At the rev-vdW-DF2//r2SCAN+rVV10 level, the removal of one surface atom as ZnBr2(g) on Br-exchanged hydroxylated wurtzite ZnO(0001) (initially 5.6 bridging OH per nm², 5.5 OH per nm² converted to Br) (periodic surface cell, 1.08 nm² in area) (remark: not checked against measurements; an upper bound; the polar slab has an unscreened field) shows an E_removal (easiest site found, any ligands from the surface) of 3.34 eV.
At the rev-vdW-DF2//r2SCAN+rVV10 level, the removal of one surface atom as CuI2(g) on Cu(110) slab, initially bare, with I surface coverage of 8.4 atoms per square nanometre (periodic surface cell, 0.72 nm² in area) (remark: not checked against measurements; a rebuilt layer, which a real surface needn't reach; an upper bound) shows an E_removal (easiest site found, any ligands from the surface) of 1.61 eV.
According to r2SCAN+rVV10, the removal of one surface atom as Ge(g) on initially clean Ge(100)-p(2×2) with buckled dimers after adsorption of 1.6 N atoms per nm² (periodic surface cell, 1.28 nm² in area) (remark: not checked against measurements; a rebuilt layer, which a real surface needn't reach; an upper bound) has an E_removal (easiest site found, any ligands from the surface) of 4.78 eV.
At the rev-vdW-DF2//r2SCAN+rVV10 level, the removal of one surface atom as In(g) on F-adsorbed InP(110) (θ = 5.4 F/nm², initially adsorbate-free surface) (periodic surface cell, 1.47 nm² in area) (remark: not checked against measurements; a rebuilt layer, which a real surface needn't reach; an upper bound) shows an E_removal (easiest site found, any ligands from the surface) of 4.67 eV.
According to HSE06//r2SCAN+rVV10, the removal of one surface atom as GeBr4(g) on Si0.5Ge0.5(100)(2×1) with one H per dimer atom, after H-to-Br exchange of 4.9 H/nm² (periodic surface cell, 1.23 nm² in area) (remark: not checked against measurements; an upper bound; one random arrangement of the alloy) has an E_removal (easiest site found, any ligands from the surface) of 6.36 eV.
According to rev-vdW-DF2//r2SCAN+rVV10, the removal of one surface atom as AlCl3(g) on initially bare Al(111), after adsorbing 14.5 Cl per nm² (0.83 nm² cell) (remark: not checked against measurements; a rebuilt layer, which a real surface needn't reach; an upper bound) has an E_removal (easiest site found, any ligands from the surface) of 0.89 eV.
According to HSE06//r2SCAN+rVV10, the removal of one surface atom as SiF4(g) on α-quartz SiO2(0001) with 9.7 geminal silanols per nm², after adsorbing 4.2 HF per nm² (1.44 nm² cell) (remark: not checked against measurements; a rebuilt layer, which a real surface needn't reach; an upper bound) has an E_removal (easiest site found, any ligands from the surface) of 3.09 eV.
According to RPBE//r2SCAN+rVV10, the removal of one surface atom as TiCl4(g) on initially bare rutile TiO2(110), after replacing 2.6 O per nm² by 2 Cl each (1.15 nm² cell) (remark: not checked against measurements; a rebuilt layer, which a real surface needn't reach; an upper bound; sensitive to the slab's thickness) has an E_removal (easiest site found, any ligands from the surface) of 0.79 eV.